{"compound": "non-crystalline InGaZnO4", "system": "Zn atom (neighbours O at 1.93, 1.97, 1.99 and 2.07 Å; H at 1.81 Å; nearest metal Zn at 2.80 Å; 1.81 Å from the defect) at an O vacancy holding two H (charge +1; as two H on metals; the missing O was bonded to 1 Ga and 3 Zn; nearest metals Zn at 1.8 Å, Zn at 1.9 Å, Zn at 2.6 Å, Ga at 3.1 Å and In at 3.4 Å)", "method": "HSE06 on r²SCAN geometries", "remark": "a learned potential made the glass; the structure isn't a minimum in HSE06; this form is never the stable one in HSE06", "atomic s spin population ρs in the PAW sphere [electrons]": -0.010, "α minus β p-electron population in the atom's PAW sphere [electrons]": -0.002, "d-orbital spin population in the atom's PAW sphere [electrons]": 0.056}
{"compound": "amorphous oxide with a metal composition of In:Ga:Zn = 1:3:2", "system": "Zn atom (neighbours O at 1.92, 1.93, 1.96 and 2.08 Å; nearest metal Zn at 2.78 Å; 3.02 Å from the defect) at interstitial H (charge 0; as H on metal; nearest metals In at 2.2 Å, Ga at 2.7 Å, Ga at 2.9 Å, Zn at 3.0 Å and Zn at 3.0 Å)", "method": "LAK on r²SCAN geometries", "remark": "a learned potential made the glass; this form is never the stable one in HSE06", "atomic s spin population ρs in the PAW sphere [electrons]": -0.001, "α minus β p-electron population in the atom's PAW sphere [electrons]": -0.001, "d-orbital spin population in the atom's PAW sphere [electrons]": 0.000}
{"compound": "amorphous Ga-Zn-O with Ga:Zn = 1:1", "system": "Zn atom (neighbours O at 1.93, 1.98, 1.99 and 2.04 Å; nearest metal Zn at 3.17 Å; 2.86 Å from the defect) at interstitial H (charge 0; as H on metal; nearest metals Zn at 1.7 Å, Zn at 2.4 Å, Ga at 2.6 Å, Zn at 2.9 Å and Ga at 3.0 Å)", "method": "HSE06 on r²SCAN geometries", "remark": "a learned potential made the glass; this form is never the stable one in HSE06", "atomic s spin population ρs in the PAW sphere [electrons]": -0.001, "α minus β p-electron population in the atom's PAW sphere [electrons]": -0.001, "d-orbital spin population in the atom's PAW sphere [electrons]": 0.000}
{"compound": "amorphous oxide with a metal composition of In:Ga:Zn = 4:1:1", "system": "O atom (neighbours Zn at 1.94 Å (which has 4 O), Zn at 2.00 Å (4 O), Zn at 2.16 Å (5 O), In at 2.18 Å (6 O); H at 2.21 Å; 2.21 Å from the defect) with the most spin in its sphere at interstitial H (charge 0; as H on metal; nearest metals Zn at 1.7 Å, In at 2.7 Å, In at 2.7 Å, In at 2.8 Å and In at 3.0 Å)", "method": "DFT (r2SCAN)", "remark": "a learned potential made the glass; this form is never the stable one in HSE06", "atomic s spin population ρs in the PAW sphere [electrons]": 0.007, "α minus β p-electron population in the atom's PAW sphere [electrons]": 0.232}
{"compound": "amorphous Ga-Zn-O with Ga:Zn = 1:2", "system": "Zn atom (neighbours O at 1.96, 1.96, 2.06 and 2.07 Å; nearest metal Zn at 2.88 Å; 4.1 Å from the defect) at an O vacancy (charge +1; the missing O was bonded to 1 Ga and 3 Zn; nearest metals Ga at 1.9 Å, Zn at 2.2 Å, Zn at 2.3 Å, Zn at 2.5 Å and Zn at 3.5 Å)", "method": "HSE06 on r²SCAN geometries", "remark": "a learned potential made the glass; it may ionize in a larger cell; this form is never the stable one in HSE06", "atomic s spin population ρs in the PAW sphere [electrons]": 0.003, "α minus β p-electron population in the atom's PAW sphere [electrons]": 0.001, "d-orbital spin population in the atom's PAW sphere [electrons]": 0.000}